Formula & System & Method & Remark & Energy change from the stoichiometric interface (relative to F2 at 0 K, uncorrected) [eV per F added] \\
\hline
ferroelectric o-phase (Pca21) ZrO2 (001) layer between two grounded Ti-terminated TiN (111) contacts & 8 cation planes thick, rock-salt TiN strained to fit the film, abrupt single-domain model, polarization counted from cubic fluorite, with 1/2 F added for each outermost cation at its top interface, polarized toward the top interface & PBEsol with a finer k-mesh on r²SCAN+rVV10 geometries & not checked against measurements; includes any change in the interface's reconstruction & -4.54 \\
ferroelectric o-phase (Pca21) HfO2 (001) layer between two grounded Ti-terminated TiN (111) contacts & 8 cation planes thick, rock-salt TiN strained to fit the film, abrupt single-domain model, polarization counted from cubic fluorite, with 1/2 F added for each outermost cation at its top interface, polarized away from the top interface & LDA on r²SCAN+rVV10 geometries & not checked against measurements; includes any change in the interface's reconstruction & -4.78 \\